Cu3Ir (I4/mmm) was studied in PET-MAD-S 1.6 (machine-learned potential) (remark: without LO-TO splitting), where its highest Γ-point phonon frequency equals 241 cm-1. InGa3P3Sb (Pm) ([010]–[100] shear strain: +2.25%) was studied in BEEF-vdW (remark: without LO-TO splitting), where its highest Γ-point phonon frequency equals 327 cm-1.